Simulation summary

compound  symmetry  theory  remark  result
HgNaCs2F6  #225  r2SCAN  -  mean atomic spin moment of mercury including its induced spin density 1 μ_B
CaCrC  P4/nmm  r2SCAN  With all its spins parallel, the crystal lies 48 meV per spin above this order in r2SCAN+rVV10, which is far less than in the model. So its spins don't follow the model, and none of these values can be relied on  mean atomic spin moment of chromium including its induced spin density 1 μ_B
BaSrBiFeO6  F-43m  r2SCAN  -  mean atomic spin moment of iron including its induced spin density 4.74 μ_B
CrTiSi  #62  r2SCAN  With all its spins parallel, the crystal lies 31 meV per spin above this order in r2SCAN, which is far less than in the model. So its spins don't follow the model, and none of these values can be relied on  mean atomic spin moment of chromium including its induced spin density 1.53 μ_B